{"compound": "the reaction Zn(C2H5)F* → Zn(C2H5)* + F* on Mo(110)", "method": "RPBE//rev-vdW-DF2", "remark": "no saddle, as the path falls straight to the products; the top lies below the separated reactants or products", "barrier along the proposed path, relative to the adsorbed reactant [eV]": -0.60, "highest energy on the proposed pathway, relative to the vapor-phase reactant [eV]": -1.13}
{"compound": "the reaction Pt(CO)2* → Pt(CO)* + CO* on Si-terminated PtSi(011) (axes b < a < c)", "method": "r²SCAN+rVV10//rev-vdW-DF2", "remark": "this method puts whole depositions too far uphill", "reaction energy E_rxn, non-interacting separate adsorbates [eV]": 0.28}